* gas-phase dissociative electron attachment e⁻ + LaH(NHMe)2 → LaH(NHMe) + NHMe⁻: r2SCAN-D4//ωB97X-D3(BJ) (remark: not checked against measurements) 0 K thermochemical threshold energy 3.30 eV
* β-Si3N4 (P63/m), Hf on Si's site, neutral, 1e20 defects/cm³: PBEsol (partly with r2SCAN force constants) + T-matrix and Boltzmann transport (remark: the same calculation in r2SCAN missed its lab check; this method makes the pure crystal's conductivity far too high) mean phonon-defect scattering rate τ⁻¹ at 2 THz from the force-constant perturbation VK alone 1.7 ns⁻¹, mean phonon-defect scattering rate τ⁻¹ at 3 THz from the force-constant perturbation VK alone 16 ns⁻¹, mean phonon-defect scattering rate τ⁻¹ at 4 THz from the force-constant perturbation VK alone 34 ns⁻¹, mean phonon-defect scattering rate τ⁻¹ at 6 THz from the force-constant perturbation VK alone 160 ns⁻¹, mean phonon-defect scattering rate τ⁻¹ at 8 THz from the force-constant perturbation VK alone 130 ns⁻¹, mean phonon-defect scattering rate τ⁻¹ at 12 THz from the force-constant perturbation VK alone 77 ns⁻¹
* the reaction HMe-amd* → Me-amd* + H* on Al/Sc-terminated Al3Sc(111), HMe-amd: N,N'-dimethylacetamidine, Me-amd: N,N'-dimethylacetamidinate: RPBE//rev-vdW-DF2 (remark: not checked against measurements) reaction energy with each species adsorbed separately -0.36 eV
* single Cu atom on free-standing graphene with a divacancy co-doped by N and O alternating over its 4 rim sites: RPBE on r2SCAN+rVV10 geometries (remark: not checked against measurements; leaving the opening costs more) trans-sheet penetration energy barrier measured from the as-landed position 0.06 eV
* first transition state in the aqueous cleavage of the Si-C bond of Si(OH)3-C(SiH3)3 (a cluster model of SiC or SiCO) by F⁻, 3 further explicit waters, etchant at 1 mol/L, associative path; at this point: Si-F forms: ωB97M-V/SMD//B3LYP-D4 Wiberg bond index of the Si–C bond to the leaving group 0.67, partial charge on the central Si from IAO population analysis 1.79 e, IAO atomic charge on the departing C atom -1.44 e, Wiberg bond index (WBI) for the incipient Si–F bond 0.25
* HfO2(-111) (monoclinic, hydroxylated, 2.3 terminal OH nm⁻² + 2.3 bridging OH nm⁻²), N atom (in C6H17HfN2; bonded to 2 C and Hf, and to Hf of the surface) of the adsorbed product of the step O-Hf(NEtMe)3* → O-HfH(NEtMe)2* + MeN=CHMe (earlier: Hf(NEtMe)4 binds at O-H and loses NEtMe as HNEtMe), adsorption density 0.76 nm⁻²: HSE06 ΔSCF on r2SCAN+rVV10 geometries (remark: its lab check passed, but had no case like this; the product may have lower forms) N 1s BE (vs. E_vac of the adsorbate-free surface, one-point calibration to experiment) 403.08 eV
* magnesium-doped wurtzite ZnO (16.7% of cation sites), (0001) film with εxx = εyy = 0% in the film plane, one Zn40Mg8O48 SQS supercell, all dipoles reversed together via the layered hexagonal structure: GGA-PBEsol (remark: not checked against measurements) polarisation switching barrier 221.4 meV per formula unit, energy offset of the reversed-polarization state from the starting state, without dopant migration -0.1 meV per formula unit
* [Ru(HPO4)(H2O)5]+ in aqueous media, octahedral, doublet, ligand bound by 1 phosphoryl O, protonated at phosphoryl O; ligand, in any protonation state: phosphate: ωB97M-V/SMD//B3LYP-D4 with 12 explicit outer waters total IAO charge of the explicit outer hydration shell 0.52 e
* the aqueous equilibrium [VO(O2)(OH)2]⁻ ⇌ [VO2(O2)(OH)]²⁻ + H⁺, ligand, in any protonation state: peroxide: PBE0-D3(BJ)/SMD//B3LYP-D4 with no outer waters and a literature proton hydration energy (remark: the same calculation in ωB97M-V/SMD missed its lab check; the method's mean absolute error on like measurements is 4.1 log units) pKa (25 °C) 12.9
* (110) face of rutile TiO2 without adsorbates, etch step CF3I(g) → CF3 (on 1 O and 1 Ti) + I (on 1 Ti) (CF3I breaking its C-I bond), lateral cell area of 1.15 nm²: r2SCAN+rVV10 (remark: not checked against measurements; sensitive to the slab's thickness) ΔE_ads before reaction (negative if bound) -0.64 eV, reaction energy from the separated reactants to the product -2.05 eV
* asymmetric (-5 5 -2)/(-1 1 1) grain boundary with 61° misorientation in θ-CuAl2: PBEsol + Landauer transport (remark: the same calculation in r2SCAN missed its lab check on pure metals' clean boundaries) specific resistance (resistance × area) 0.435 fΩ m², mean electron reflection probability for incidence from the (-5 5 -2) grain 28.6 %, mean electron reflection probability for incidence from the (-1 1 1) grain 31.4 %, G/A (Landauer) 0.6904 ×10¹⁵ S/m²
* surface-bound CH3C(CH3)NH on (10-11)-oriented hexagonal MoSi2 with silicon termination: detailed balance with unit sticking on r2SCAN+rVV10//rev-vdW-DF2 (remark: the same calculation in rev-vdW-DF2 missed its lab check on binding energies) log10(kd/s⁻¹) for desorption at 200 °C -2.8, log10(kd/s⁻¹) for desorption at 300 °C 1.0, log10(kd/s⁻¹) for desorption at 400 °C 3.7